First-principles data

r2SCAN gives Mg substituting for Ga paired with an As-on-Ga antisite (Mg_Ga–As_Ga) in GaAs (charge +1) a Bader charge of one As atom 1.5 Å from the defect center of -0.64 e, a Bader charge of one As atom 2.0 Å from the defect center of 0.07 e, a mean Bader charge on the 2 As atoms in the lower-valued of 2 groups at 3.2 Å from the defect centre of -0.94 e, an average Bader charge of 2 As atoms 3.2 Å from the defect center (higher-valued of 2 types at that distance) of -0.43 e, an avg. Bader charge (2 Ga sites, 3.5 Å from defect center) of 0.66 e and a Bader charge of one As atom 4.3 Å from the defect center (lower value of the 2 types at that distance) of -0.93 e.

PBEsol on r2SCAN geometries gives diffusion of interstitial Ir in NiSi in Pnma (axes b < a < c) (remark: not checked against measurements) an activation energy for migration in the [010] direction of 3.11 eV, an upper limit of the migration energy within the (001) plane of 3.52 eV, an upper limit on the migration energy for diffusion in all three dimensions of 3.52 eV, a solution energy at the highest saddle point, relative to bulk Ir of 3.55 eV, an energy cost of the true interstitial over the most stable form, where it replaces a host atom on its site of 2.11 eV and a direct interstitial hopping barrier (no intermediate substitutional configuration) of 1.52 eV.

ωB97M-V/C-PCM//B3LYP-D4 gives the rupture by HF in an aqueous medium of the silicon-silicon bond in the Si(OH)₃-Si(SiH₃)(GeH₃)₂ cluster used to model SiGe (3 further explicit waters, etchant at 1 mol/L, associative path) (remark: this method missed its lab check) a Gibbs free energy of association of the separated reactants into the reactant complex at 25 °C of 26.1 kJ/mol, a relative Gibbs energy of TS1 (Si-F bond forming and H transfer, 25 °C, separated reactants taken as zero) of 66.8 kJ/mol, a G(first intermediate, adduct) − G(separated reactants) at 25 °C of 42.2 kJ/mol, a relative Gibbs energy of TS2 (Si-Si cleavage, 25 °C, separated reactants = 0) of 64.5 kJ/mol, a ΔG of the second intermediate vs. separated reactants (bond broken, new group bound to the center, 25 °C) of 47.4 kJ/mol and a Gibbs free energy of the product complex relative to the separated reactants at 25 °C of -90.1 kJ/mol.

optB88-vdW//rev-vdW-DF2 gives the elementary step SiH₃CH₃* → SiH₂CH₃* + H* on the Si termination of TaSi₂(10-12) at 6.5 nm⁻² I precoverage (1.53 nm² cell) (remark: the same calculation in rev-vdW-DF2 missed its lab check on clean surfaces' barriers; the barrier may be far too high, as the path may not begin at the reactant's lowest pose; the surface itself rearranges; the layer rearranges into a higher form than its reference, and a lower one may exist; the search may have missed a lower arrangement of the layer; the barrier may be far too high, as the top wasn't joined to the reactant; getting through the layer probably has a higher barrier; no saddle, as the path falls straight to the products) an E_max of the proposed path vs. gas-phase reactant of 1.16 eV.

HSE06-D3(BJ)//r2SCAN+rVV10 with a CCSD(T) cluster correction predicts that the etch step (*Si)(*SiH)2Si(OCH3) + HCl(g) → (*Si)(*SiH)SiCl(OCH3) + *SiH2 (HCl breaking the Si-Si chain bond) on Si(110), with one H on each top Si atom (1.25 nm² cell) (remark: not checked against measurements) has an adsorption energy ΔE_ads of the unreacted species (more negative = more strongly bound) of -0.19 eV and a ΔE (separated reactants → product) of 0.28 eV.

HSE06 predicts that Sc substituting for Ga paired with Fe substituting for Ga (Sc_Ga–Fe_Ga) in GaN (charge +1, spin 2, about C1 symmetry, nucleus: Ga with 4 N at 1.92 to 1.97 Å, 3.24 Å from the atom with the most spin) (remark: the isotropic part lacks core polarization) has an A_iso(⁶⁹Ga) of 16.0 MHz and a dipolar hyperfine coupling T(⁶⁹Ga) (A∥ = A_iso + 2T) of 1.69 MHz.

r2SCAN (VASP) gives S_Ru at the ISF on the (111) plane in Ru in Fm-3m (remark: this method missed its lab check; the reference site may not be converged; a lower structure may be missing) a change in fault energy per 1% of sites, estimated for a dilute random solid solution of 33.1 mJ/m².

harmonic transition-state theory on r2SCAN+rVV10//rev-vdW-DF2 predicts that the reaction Ir(CO)3* → Ir(CO)2* + CO* on Ir(100) (remark: the same calculation in rev-vdW-DF2 missed its lab check on barriers) has a log10 of the forward rate coefficient in s⁻¹ at 200 °C of 11.9, a log10 of the forward rate coefficient in s⁻¹ at 300 °C of 12.2, a log10 of the forward rate coefficient in s⁻¹ at 400 °C of 12.4 and a log10 of the reverse rate coefficient in s⁻¹ per surface site at 300 °C, for unit coverages of the reacting species of 8.7.

DD-PBE0 on HSE06 geometries gives Mo substituting for Al (Mo_Al) in AlN (charge 0, spin 1/2, about Cs symmetry, nucleus: Al with 4 N at 1.88 to 1.89 Å, 3.13 Å from the atom with the most spin, mean of 2 alike) (remark: the ground state is unsure; the isotropic part lacks core polarization) a ²⁷Al Fermi contact coupling A_iso of 16.8 MHz and a ²⁷Al dipolar hyperfine coupling b (A∥ = a_iso + 2b) of 1.58 MHz.

BEEF-vdW on rev-vdW-DF2 geometries gives an ordered monolayer of the phosphonic acid C12H27O3P (R-PO(OH)2 → RPO3H* + H*, R = dodecyl, H* on a surface anion) on pristine α-Al₂O₃(1-102) (remark: this kind of calculation missed its lab check; at one density or more, protons moved, so the layer isn't quite the equation's product) a grafting density σ with the lower energy per molecule (tested at 2.74 and 4.11) of 2.74 molecules/nm².

r2SCAN on HSE06 geometries predicts that Mg substituting for Ti paired with Mg substituting for Ti (Mg_Ti–Mg_Ti) in rutile TiO₂ (charge -1, spin 1/2, about C1 symmetry, nucleus: O with 3 Ti at 1.90 to 2.01 Å, 2.53 Å from the atom with the most spin) (remark: this charge is never the stable one) has an atomic spin population (Voronoi partitioning) of 0.016 electrons.

r2SCAN predicts that oxygen interstitial near the heterointerface of an amorphous La₂O₃ film on amorphous SiO₂ (3.2 Å into the amorphous La2O3 from interface 1, bonded to 4 La + 1 O at charge +2, bonded to 4 La at charge -2) (remark: one site in one model; a metastable level in HSE06; includes a wider rearrangement of the stack; the defect moves or rebonds away from this site; not converged with the cell's size; the same calculation in HSE06 missed its lab check) has a (+2/+1) charge transition level above the VBM of amorphous La₂O₃ of 1.23 eV and a (+1/0) charge transition level above the VBM of amorphous La₂O₃ of 0.49 eV.